Compound	Space group	Theory	Computed band gap by G0W0 [eV]
HgGa₂SeS₃	P2, #3	G0W0@r²SCAN	2.58
CsSbO₃	R3̄, #148	G0W0@r²SCAN	4.88
Pb₃Mg₄TiO₁₂	R3, #146	G0W0@r²SCAN	3.24
ZrP₂S₆	P4₂/m, #84	G0W0@r²SCAN	2.85